Simulation summary

Crystal & System & Theory & Remark & Barrier height from the adsorbed reactant to the transition state [eV] \\
\hline
the reaction CH3CH(CH3)OH* → CH3CH(CH3)O* + H* on Ir(111) precovered with 1.9 hfac per nm² & 1.61 nm² cell, hfac: hexafluoroacetylacetonate & r2SCAN+rVV10//rev-vdW-DF2 & the same calculation in rev-vdW-DF2 missed its lab check on clean surfaces' barriers & 1.03 \\
reaction Ru(CH2CHCHCH2)(PhEt)* → Ru(CH2CHCHCH2)* + PhEt* on Ru(0001) precovered with 10.1 H per nm² & 1.59 nm² cell, PhEt: ethylbenzene & optB88-vdW//rev-vdW-DF2 & the same calculation in rev-vdW-DF2 missed its lab check on clean surfaces' barriers; an adsorbate's ring lies on the surface, and has nearly left its metal; the search may have missed a lower arrangement of the layer & 0.14 \\